| compound | space group | system | method | remark | result |
|---|---|---|---|---|---|
| Ca₂MgAu | P4/mmm | (110) surface, 10.2 Å thick film | PET-OMAD-S (machine-learned potential) | - | surface energy 0.57 J m⁻² |
| Pb₆SeS₂Br₆ | C2/m | - | r2SCAN+rVV10 | - | density 6.504 g/cm³; mean nearest-neighbour (NN) spacing 3.018 Å; cell parameter a 7.471 Å; b 12.94 Å; lattice constant c 10.16 Å; lattice angle β of the conventional cell 104.2 ° |
| MnRhSi | Pnma | rhodium-site nickel, 25% Ni substitution | GGA-PBEsol | - | density of states N(E) averaged over approximately E_F ± 0.4 eV 0.594 states/eV per atom; spin polarization around the Fermi energy -29.54 %; net spin magnetic moment per cell 12.52 Bohr magnetons; maximum site-projected spin moment 3.176 Bohr magnetons |
| Ni₅AsTe₂ | I4/mmm | nanosheet, 2-layer | optB88-vdW | - | work function 4.25 eV |
| PdNiAu₆ | I4/mmm | (100) surface, 6.0 Å thick film | HSE | doubtful | work function 5.03 eV |
| Mg₃LaY₂Ir₃ | Amm2 | (010) surface, 6.3 Å thick film | mBEEF | - | density of states N(E) averaged over approximately E_F ± 0.2 eV 0.534 states/eV per atom |
| SnGe | P-1 | Al substituting for Sn (site 2 of 3), 1 in 12 | rev-vdW-DF2 | doubtful: it includes the strain energy of another functional's geometry | substitutional energy 0.05 eV |
| Ta₃W | R3̄m | (0001) surface, 5.6 Å thick film | TM | doubtful: it includes the strain energy of another functional's geometry | surface energy 3.50 J m⁻² |
| barium zincate | Pna2₁ | (100) surface, 15.8 Å thick film | HSE | - | electron affinity (EA) 0.63 eV |
| Mg₂IrSi₂ | P4/mbm | (100) surface, 12.4 Å thick film | GGA-PBEsol | - | calculated bandgap 0.00 eV |
| MgBeSe₂ | P3m1 | (112̄0) surface, 11.6 Å thick film | PBEsol+D3(BJ) | - | E_vac − E_VBM 5.82 eV |
| Pd₅SnTe₂ | - | neutral antisite tellurium on the palladium sublattice (12-fold site) in a sheet, 32-atom host supercell | SOGGA | - | density of states N(E) averaged over approximately E_F ± 0.4 eV 0.589 states/eV per atom |
| SrPdP | I4₁md | (100) surface, 10.5 Å thick film | r²SCAN | - | density of states N(E) averaged over approximately E_F ± 0.2 eV 0.520 states/eV per atom |
| Ti₂PtPdIn₂ | P6̄m2 | indium-site gallium (next to 3 Pd, 2 Pt and 6 Ti), substituted fraction x = 1/12 | r2SCAN+SOC | - | density of states N(E) averaged over approximately E_F ± 0.4 eV 0.683 states/eV per atom |
| Pd₅AuSb | P4/mmm | - | GGA-PBEsol | - | density of states N(E) averaged over approximately E_F ± 0.4 eV 0.570 states/eV per atom |
| Y₂AuZn | Fm3̄m | - | OFR2 | - | calculated bandgap 0.00 eV |
| Ti₈HfVGe₆ | I4̄2m | - | PET-OMat-S (machine-learned potential) | - | v_t (polycrystal) 3.023 km s⁻¹; Debye temperature from elastic wave velocities 397.3 K |
| Ti₄WGe₃ | I4/mcm | (101) surface, 6.8 Å thick film | GGA-PBEsol | - | surface energy 2.13 J m⁻² |
| Hf6RuAl2 | P-62m | neutral Al vacancy, 27-atom cell | HISS | - | density of states N(E) averaged over approximately E_F ± 0.4 eV 0.700 states/eV per atom |
| Tl₂Cr₂PbO₈ | R3̄m | chromium-site germanium, substituted fraction x = 1/4 | LDA | - | calculated energy separation between the highest filled and lowest empty states 0.550 eV |
| TiTaAl₂ | P4/mmm | aluminum-site gallium, substituted fraction x = 1/16 | BEEF-vdW | - | substitutional energy 0.10 eV |
| Ta₂Al | I4/mcm | (101) surface, 5.9 Å thick film | PET-MAD-S 1.6 (machine-learned potential) | - | surface energy 2.67 J m⁻² |
| ZrTi₃V₂C₆ | C2/m | vanadium-site iron, substituted fraction x = 1/6 | r²SCAN | - | substitutional energy 3.05 eV |
| RuNiSi | P3m1 | - | HSE | - | density of states N(E) averaged over approximately E_F ± 0.4 eV 0.400 states/eV per atom |
| Pt₇Ag₆ | R3̄m | (101̄1) surface, 4.5 Å thick film | r²SCAN | - | mean nearest-neighbour (NN) spacing 2.689 Å; separation of the film's two opposite outermost atomic planes 3.630 Å; shortest nearest-neighbor distance 2.592 Å |
| Fe2AsPSe2 | P21 | - | HSE | - | CBM effective mass 3.41 m0 |
| TiNbMo₄ | Cmmm | (100) surface, 8.9 Å thick film | GGA-PBEsol | - | work function 4.50 eV |
| Co₃Cu | P3m1 | - | MACE-MPA-0 (machine-learned potential) | - | C44 64.73 GPa; polycrystalline Poisson's ratio ν (Hill average) 0.306 |
| SrBiO₃ | C2/c | bismuth-site arsenic (site 2 of 2), substituted fraction x = 1/8 | HSE | - | calculated max. energy gap near E_F 1.375 eV; calculated energy separation between the highest filled and lowest empty states 1.375 eV |
| La4Ag2O | I4/mmm | (100) surface, 12.4 Å film | r2SCAN+D4 | - | work function 2.58 eV |
| Mg₅Zn | R32 | (101̄0) surface, 9.2 Å thick film | GGA-PBEsol | - | density of states N(E) averaged over approximately E_F ± 0.2 eV 0.447 states/eV per atom |
| Sc6MnAs2 | P-62m | neutral O interstitial, 27-atom cell | HISS | - | density of states N(E) averaged over approximately E_F ± 0.4 eV 0.510 states/eV per atom |